DFT results

| Formula | Symmetry | System | Theory | Remark | Result |
|---|---|---|---|---|---|
| mixed-valence perovskite CsAuCl3 | - | electrons in the conduction band | HSE06+SOC | - | Seebeck coefficient at 900 K and a carrier concentration of 1e+18 cm⁻³ -449 μV K⁻¹; Seebeck coefficient at 900 K and a carrier concentration of 1e+19 cm⁻³ -429 μV K⁻¹; Seebeck coefficient at 900 K and a carrier concentration of 1e+20 cm⁻³ -235 μV K⁻¹; Seebeck coefficient at 900 K and a carrier concentration of 1e+21 cm⁻³ -62 μV K⁻¹ |
| ThAgPO | No. 129 | free holes | r²SCAN+SOC | The undoped crystal's own electrons and holes change the coefficient by 10 μV/K or more up to 10¹⁸ per cm³ at 300 K, up to 10¹⁹ at 600 K and up to 10¹⁹ at 900 K, and the second set's often at heavier doping and lower temperature too. Those values hang on the gap, and on giving electrons and holes the same relaxation time. r2SCAN usually makes a gap too narrow. HSE06 gives these bands a gap of 0.30 eV | Seebeck coefficient at 900 K and a carrier concentration of 1e+18 cm⁻³ 2 μV K⁻¹; Seebeck coefficient at 900 K and a carrier concentration of 1e+19 cm⁻³ 76 μV K⁻¹; Seebeck coefficient at 900 K and a carrier concentration of 1e+20 cm⁻³ 161 μV K⁻¹ |
| luzonite Ga3AlAs4 | P-43m | electrons | HSE06+SOC | - | Seebeck coefficient at 900 K and a carrier concentration of 1e+18 cm⁻³ -531 μV K⁻¹; Seebeck coefficient at 900 K and a carrier concentration of 1e+19 cm⁻³ -345 μV K⁻¹; Seebeck coefficient at 900 K and a carrier concentration of 1e+20 cm⁻³ -198 μV K⁻¹ |
| Ag(C4H4N2)(NO2) | No. 15 | electrons in the conduction band | r²SCAN+SOC | - | Seebeck coefficient at 900 K and a carrier concentration of 1e+18 cm⁻³ -724 μV K⁻¹; Seebeck coefficient at 900 K and a carrier concentration of 1e+19 cm⁻³ -526 μV K⁻¹; Seebeck coefficient at 900 K and a carrier concentration of 1e+20 cm⁻³ -330 μV K⁻¹; Seebeck coefficient at 900 K and a carrier concentration of 1e+21 cm⁻³ -152 μV K⁻¹ |